DD-PBE0 on HSE06 geometries gives the (v_N–Mg_B) defect complex in cubic boron nitride (charge +1, spin 1/2, about C3v symmetry, nucleus: B with 4 N at 1.55 to 1.57 Å, 2.58 Å from the atom with the most spin, mean of 3 alike) (remark: the sign means little, as η is near 1) a ¹¹B quadrupolar coupling constant CQ of -0.34 MHz.
PBE0-D3(BJ) on r²SCAN+rVV10 geometries gives the reaction Si-O + HF → Si-F + H-O of one molecule with one Si-O bond in amorphous phase of Na2Si2O5 (one typical bond, r = 1.64 Å, θ(Si–O–Si) = 130°, nearest neighbors of attacked Si: 4 O, of leaving O: 2 Si) (remark: barely checked against measurements; a learned potential made the glass; other bonds change too; probably about 0.2 eV too low, to judge by coupled cluster on molecules; the search is unsure in glasses with a metal; the highest of 2 saddles; includes the molecule's move from another atom, where it may react more easily) a barrier height from the molecule's lowest-energy configuration adjacent to the bond of 1.87 eV.
r²SCAN-D4/SMD//B3LYP-D4 with no outer waters predicts that the aqueous conversion of [Bi(C2H7O7P2)(H2O)7]²⁺ (dodecahedral, singlet, ligand bound by 1 phosphoryl O, protonated at alcohol O and phosphoryl O ×3) to [Bi(C2H7O7P2)(H2O)6]²⁺ (square antiprismatic, singlet, ligand bound by 2 phosphoryl O, protonated at alcohol O and phosphoryl O ×3) (balanced by liquid water; ligand, in any protonation state: 1-hydroxyethane-1,1-diphosphonate) (remark: not checked against measurements) has a standard free energy change ΔG° at 25 °C of -5.2 kJ mol⁻¹.
r²SCAN+rVV10 predicts that a surface Si atom (bonded to 3 O, and to O of the adsorbate; 1.4 Å below the adsorbate-free surface's top heavy atom) beside reacted atomic O (turned into HO2 (with OH from the slab, on Si)) on α-quartz SiO2(10-10) with 7.6 vicinal silanols per nm² (coverage 0.76 × 10¹⁴ cm⁻²) (remark: other products may be lower) has a minimum bond distance r_min(Si–O) of 1.61 Å, a largest bond length d(Si–O) of 1.62 Å and a length of the Si-O bond to the adsorbed species of 1.65 Å.
transition-state theory on PBEsol with r²SCAN+rVV10's prefactor predicts that a single Ti adatom on Cu(100) under 1.5% of biaxial tension (remark: not checked against measurements; the prefactor is assumed, and may be tenfold off) has a site-exchange rate per path with a top-layer atom, 25 °C of 610 s⁻¹, a site-exchange rate per path with a top-layer atom, 100 °C of 56000 s⁻¹, a site-exchange rate per path with a top-layer atom, 250 °C of 9.5e+06 s⁻¹ and a site-exchange rate per path with a top-layer atom, 400 °C of 1.6e+08 s⁻¹.
harmonic transition-state theory on RPBE//rev-vdW-DF2 predicts that the reaction Al(C2H5)2(EtCp)* → Al(C2H5)(EtCp)* + C2H5* on Al-terminated Ni2Al3(10-11) (remark: an adsorbate's ring lies on the surface, and has nearly left its metal) has a log10 k_fwd (s⁻¹) at 200 °C of 3.4, a log10 k_fwd (s⁻¹) at 300 °C of 4.9, a log10 k_fwd (s⁻¹) at 400 °C of 6.0 and a lg(k_rev/s⁻¹) at 300 °C, site-normalised, unit coverages of -0.5.
rev-vdW-DF2//r²SCAN+rVV10 gives the reaction O-H* + Ti(NMe2)4 → O-Ti(NMe2)3* + HNMe2 (first ligand exchange) on 4H-SiC(0001), with one OH on each top Si atom (0.98 nm² cell) (remark: r2SCAN+rVV10 missed its lab check on barriers; on the hexagonally stacked one of this polytype's two terraces) a barrier height referenced to the adsorbed state of 0.17 eV, an ETS − E(separated reactants) of -0.43 eV and a reverse barrier height with respect to the products in their adsorbed state of 0.14 eV.
harmonic transition-state theory on optB88-vdW//rev-vdW-DF2 gives surface Al(C2H5)3 splitting into Al(C2H5)2 and C2H5, all adsorbed, on Al/Ni-terminated NiAl(110) precovered with 2.4 acac per nm² (1.64 nm² cell, acac: acetylacetonate) (remark: the same calculation in rev-vdW-DF2 missed its lab check on clean surfaces' barriers; may be too fast, as any rise to the separated fragments isn't counted) a log10 k_fwd (s⁻¹) at 200 °C of 3.3, a log10 k_fwd (s⁻¹) at 300 °C of 4.8, a log10 k_fwd (s⁻¹) at 400 °C of 5.8 and a log10 of the reactive sticking coefficient at 300 °C, neglecting site blocking by the layer of -8.3.
r²SCAN molecular dynamics predicts that one impact of a neutral 25 eV H atom on bare Si(100)-p(2×2) surface with asymmetric dimers (incident at 90° to the surface plane, undeflected path 1.79 and 0.84 Å from Si atoms at the top and 1.4 Å below it, respectively, target temperature 0 K, depth increasing inward from the highest host atom) (remark: the pseudopotentials make the closest collision's repulsion too low; one trajectory, not a mean) has a kinetic energy of the impinging particle at a simulation time of 5.6 fs of 20.36 eV, a kinetic energy of the impinging particle at a simulation time of 6.6 fs of 24.87 eV, a kinetic energy of the impinging particle at a simulation time of 19.1 fs of 24.10 eV, a kinetic energy of the impinging particle at a simulation time of 32.2 fs of 21.60 eV, a kinetic energy of the impinging particle at a simulation time of 35.6 fs of 1.53 eV and a kinetic energy of the impinging particle at a simulation time of 45.7 fs of 13.13 eV.
binary-encounter-Bethe (BEB) theory on Hartree-Fock orbitals with an ωB97M-V threshold predicts that gaseous WCl5(py) (name: pentachloro(pyridine)tungsten) (remark: not checked against measurements; its ionization threshold is unsure) has a total ionization cross section at an incident electron energy of 70 eV of 30.2 Å², a total ionization cross section at an incident electron energy of 100 eV of 29.4 Å², a total ionization cross section at an incident electron energy of 200 eV of 23.3 Å², a total ionization cross section at an incident electron energy of 500 eV of 13.6 Å² and a total ionization cross section at an incident electron energy of 1000 eV of 8.25 Å².
r²SCAN on HSE06 geometries predicts that the (C_i–Al_C) defect complex in cubic diamond (carbon) (charge -2, spin 1/2, about Cs symmetry, nucleus: C with 4 C at 1.44 to 1.58 Å, 2.22 Å from the atom with the most spin, mean of 2 alike) has a N↑ − N↓ in the atom's Voronoi cell of 0.041 electrons.
hybrid DFT (HSE06) gives La on Zr's site next to Ti on Hf's site in HfZrO4 (space group Pc) (polar orthorhombic phase, Hf and Zr in alternate (001) planes, charge 0, spin 1/2, about C1 symmetry, nucleus: Hf with 7 O at 2.01 to 2.32 Å, 2.14 Å from the atom with the most spin) (remark: a lower, rearranged state exists; the isotropic part lacks core polarization) a hafnium-177 hyperfine interaction tensor eigenvalue closest to zero of 1.19 MHz, a ¹⁷⁷Hf A-tensor eigenvalue of intermediate magnitude of -5.50 MHz and a ¹⁷⁷Hf HFC principal value Aii (greatest in magnitude) of -5.96 MHz.
binary-encounter-Bethe (BEB) theory on G0W0 levels//ωB97X-D3(BJ) predicts that gaseous YCl3(PH3) (name: trichloro(phosphine)yttrium) (remark: not checked against measurements) has a total ionization cross section at an incident electron energy of 12 eV of 0.402 Å², a total ionization cross section at an incident electron energy of 15 eV of 3.55 Å², a total ionization cross section at an incident electron energy of 20 eV of 8.49 Å², a total ionization cross section at an incident electron energy of 30 eV of 14.7 Å², a total ionization cross section at an incident electron energy of 50 eV of 19.1 Å² and a total ionization cross section at an incident electron energy of 70 eV of 19.7 Å².
r²SCAN molecular dynamics predicts that one impact of a neutral 50 eV Ar atom on restructured amorphous Si3N4 with fluorine and NH (incident at 55° from the normal, on a line that passes 0.90 Å from H 0.7 Å above the top and 0.89 Å from N at the top, slab at 0 K, depths below the host's highest atom, negative above it) (remark: one trajectory, not a mean; a learned potential made the glass) has a kinetic energy of the substrate at t = 22.6 fs of 6.52 eV, a kinetic energy of the substrate at t = 28.7 fs of 16.34 eV, a kinetic energy of the substrate at t = 63.4 fs of 15.11 eV, a kinetic energy of the substrate at t = 100.7 fs of 12.76 eV, a kinetic energy of the substrate at t = 131.2 fs of 10.44 eV and a kinetic energy of the substrate at t = 173.2 fs of 9.86 eV.
r²SCAN+rVV10 gives a Ta atom (in C8H24N4Ta; bonded to 4 N, and to O of the surface) of the adsorbed product of the step O-H* + Ta(NMe2)5 → O-Ta(NMe2)4* + HNMe2 on hydroxylated bixbyite In2O3(111), with 3.4 bridging OH per nm² (coverage 0.56 per nm²) (remark: the product may have lower forms) a minimum bond distance r_min(Ta–N) of 1.97 Å, a largest bond length d(Ta–N) of 2.30 Å, a d(Ta–O_surf) of 1.82 Å and a height above the topmost non-hydrogen atom of the adsorbate-free surface of 1.8 Å.
DFT (r2SCAN) predicts that Os diffusion by exchange with a vacancy in molybdenum monocarbide (space group #187) (substitutional on the Mo site, paired with V_Mo) has a Bader charge of Os in the lowest-energy configuration of 0.71 e, a magnetic moment of Os in the lowest-energy state of 0 Bohr magnetons, a defect-induced volume change upon relaxation, lowest-energy state of -3.8 Å3 and a nearest osmium-carbon separation in the lowest-energy state of 2.16 Å.
HSE06 ΔSCF on r²SCAN+rVV10 geometries predicts that a Ti atom (bonded to 4 I, and to O of the surface) of intact adsorbed TiI4 on monoclinic HfO2(-111) hydroxylated to 2.3 bridged and 2.3 terminal OH groups/nm² (coverage 0.76 × 10¹⁴ cm⁻²) (remark: not checked against measurements; a bond of the surface opens; less sure, as electrons probably drifted into a level that the hole pulls down; less sure for a transition metal in a compound) has a core-level Ti 2p3/2 binding-energy shift (relative to Ti bonded to 4 I in gaseous titanium tetraiodide) of -0.83 eV.
transition-state theory with Eckart tunneling on ωB97M-V//ωB97X-D3(BJ) predicts that the protonolysis reaction W(OH)Br4(g) + H2O(g) → W(OH)2Br3(g) + HBr(g) (remark: this method missed its lab check on rates; strong spin-orbit coupling is left out) has a log10(k∞/k_coll) at 100 °C of -5.2, a log10(k∞/k_coll) at 200 °C of -5.1, a log10(k∞/k_coll) at 300 °C of -5.0 and a log10(k∞/k_coll) at 400 °C of -4.9.
r²SCAN + a Boltzmann size-effect model predicts that alpha-tungsten monoboride (space group #141) (single-crystalline, (101) top surface, in-plane current with I ⟂ [010], specularity parameter p = 0 at all surfaces) (remark: not checked against measurements; its bulk resistivity comes from a calculation that missed its lab check) has a square-wire resistivity at 295 K and 5 nm linewidth of 48.0 μΩ cm, a square-wire resistivity at 295 K and 10 nm linewidth of 32.9 μΩ cm and a square-wire resistivity at 295 K and 20 nm linewidth of 25.4 μΩ cm.
RPBE gives N diffusion in fcc Ag (bulk) (remark: the same calculation in r2SCAN missed its lab check) a substitutional nitrogen energy relative to the most stable nitrogen state there of 0.52 eV and a ΔE(N_i) relative to the most stable N state there of 0.00 eV.
LAK on r²SCAN geometries predicts that an O atom (bonded to 3 In and 1 Zn; 3.44 Å from the defect) at interstitial H (charge +1; as a hydroxyl; nearest metals Ga at 2.5 Å, Zn at 2.6 Å, In at 3.0 Å, Zn at 3.0 Å and Zn at 3.1 Å) in a-InGaZnO (In:Ga:Zn = 1:3:6) (remark: such values missed their lab check; a learned potential made the glass) has a C_Q (e²qQ/h) of ¹⁷O of -2.57 MHz.
HSE06 on r²SCAN geometries gives an O atom (bonded to 3 Ga; 3.42 Å from the defect) at an O vacancy holding two H (charge +2; as one H on metal and a hydroxyl; the missing O was bonded to 3 Ga; nearest metals Ga at 1.9 Å, Ga at 2.3 Å, Ga at 2.5 Å, Ga at 2.7 Å and Ga at 2.9 Å) in amorphous Ga2O3 (remark: such values missed their lab check; a learned potential made the glass) a C_Q (e²qQ/h) of ¹⁷O of 6.61 MHz.
r²SCAN ΔSCF on HSE06 geometries predicts that an N atom (bonded to 4 Ga at 1.88 to 1.98 Å; 3.2 Å from the defect's centre; 1.6 Å into the GaN from the interface at the Ga face (0001) of GaN) at an N vacancy with added F (charge +2; 1.6 Å into the GaN from the interface at the Ga face (0001) of GaN) in a stack of pseudomorphic Al0.25Ga0.75N on GaN(0001) (remark: atoms' shifts narrowly missed their lab check; one small model of the interface; the alloy is an ordered stand-in) has a ΔEB(N 1s) relative to the same atom in the defect-free system of 0.88 eV.
r²SCAN+rVV10 predicts that a C atom (in C3H7AlO; bonded to 3 H and C; one of 2 alike) of the adsorbed product of the step O-H* + O-AlMe(OiPr)* → (O)2Al(OiPr)* + CH4 (earlier: AlMe2(OiPr) monomer binds at O-H and loses Me as CH4) on am-InGaZnO4 with a surface OH concentration of 6.9 per nm² (coverage 0.86 × 10¹⁴ cm⁻²) (remark: one small patch, and a learned potential made the glass; the surface is metastable, as it has a lower form; the product may have lower forms) has a bond distance R(C–H) of 1.09 Å, a r(C-C) of 1.51 Å and a height above the topmost non-hydrogen atom of the adsorbate-free surface of 2.2 Å.
rev-vdW-DF2//r²SCAN+rVV10 predicts that SiMe2(NMe2)2 adsorbed on bare InP(110) (coverage 0.68 per nm², intact) (remark: the same calculation in r2SCAN+rVV10 missed its lab check) has an energy of adsorption, negative when adsorption is favorable of -1.01 eV.
PW6B95-D3(BJ)//ωB97X-D3(BJ) predicts that the protonolysis channel of the gas-phase HfCl4 + CH3C(O)OH reaction leading to Hf(CH3C(O)O)Cl3 + HCl (remark: the same calculation in ωB97M-V missed its lab check on activation energies) has an activation enthalpy at 298 K relative to the separated reactants on the singlet surface of -6.8 kJ mol⁻¹.
HSE06 + one-dimensional multiphonon theory predicts that Ge on Zn's site in zinc-blende ZnSe (space group F-43m) (net spin 1 μB at charge +1 and 0 μB at charge 0) (remark: from an extrapolated curve; other routes probably dominate; such values missed their lab check badly, and real capture can be far faster) has a direct multiphonon-emission cross section for conduction-band electron capture at 300 K, q = +1 of 2.1e-16 cm², a direct multiphonon-emission cross section for conduction-band electron capture at 150 K, q = +1 of 6.6e-18 cm², a direct multiphonon-emission cross section for conduction-band electron capture at 450 K, q = +1 of 1.2e-15 cm², an electron capture coefficient Cn at 300 K by direct multiphonon capture, initial charge state +1 of 6.7e-09 cm³/s and an Eσ for electron capture near 300 K, initial charge state q = +1 of 0.13 eV.
DD-RSH-CAM predicts that the Ir_Al defect in ScAl7N8 (space group #8) (ordered alloy, Wyckoff position 2a, coordinated by 4 N at an average distance of 1.91 Å) has a shortest Ir–N bond length, q = -3 of 2.02 Å, an off-center displacement of Ir (charge state -3) of 0.60 Å, a shortest Ir–N bond length, q = -4 of 2.14 Å and an off-center displacement of Ir (charge state -4) of 0.73 Å.
TASK gives a P vacancy near the interface of Al2O3 on In-terminated InP(001) (8.0 Å into the InP from interface 1, the upper cation-terminated (001) face of InP against Al2O3, at a site bonded to 4 In) (remark: one site in one model; the same calculation in HSE06 missed its lab check) an effective Hubbard correlation energy U of the defect at charge 0 of -0.14 eV.
HISS gives the Sc_Hf defect in hafnium(IV) silicate (space group #141) (net magnetization 1 μB (q = 0), 0 μB (q = -1)) (remark: the same atoms are lower as another defect; from an extrapolated curve; such values missed their lab check) a relaxation energy in charge state 0, from the equilibrium geometry of charge state -1 of 1.31 eV and a HR factor, q = 0, starting at the q = -1 geometry of 33.
r²SCAN-D4/SMD//B3LYP-D4 with no outer waters predicts that the aqueous conversion of [Zn(CH2N5)2(OH)(H2O)]⁻ (distorted tetrahedral, singlet, ligand bound by 2 ring N) to [Zn(CH2N5)2(OH)(H2O)2]⁻ (trigonal bipyramidal, singlet, ligand bound by 2 ring N) (balanced by liquid water; ligand, in any protonation state: 5-aminotetrazolate) (remark: not checked against measurements) has a standard free energy change ΔG° at 25 °C of 5.7 kJ mol⁻¹.
rev-vdW-DF2 predicts that the band of the rock of NH2 bonded to Al (mixed with the wag of NH2 bonded to Al and Hf; the higher in wavenumber of 2 such; 2 modes per cell) at the reacting site before the step N-H* + N-Hf(NH2)3* → (N)2Hf(NH2)2* + NH3 (earlier: HfCl4 binds at N-H and loses Cl as HCl, then NH3 replaces the grafted group's Cl with NH2, releasing HCl (three times)) on (10-10) surface of AlN with one NH2 group bonded to each outermost aluminum and one hydrogen atom to each outermost nitrogen (lateral cell size 0.9 nm²) (remark: not checked against measurements) has an IR intensity per cell from the dynamic dipole normal to the surface of 38 km/mol.